At the RPBE//rev-vdW-DF2 level, the reaction Ru(C2H5)Cp(CO)2* → Ru(C2H4)Cp(CO)2* + H* on Ru(0001) precovered with 7.5 H per nm² (cell cross-section 1.59 nm^2) shows a forward barrier Ea,fwd, referenced to the adsorbed reactant of 0.96 eV, a transition-state energy relative to the gas-phase reactant of 0.92 eV and a transition-state destabilization relative to the clean surface, both energies referenced to the gas (positive = less stable) of 0.28 eV. According to rev-vdW-DF2, *MoO2F → *MoOF + *O over Mo(110) (remark: this method missed its lab check) has a forward barrier Ea,fwd, referenced to the adsorbed reactant of 0.25 eV.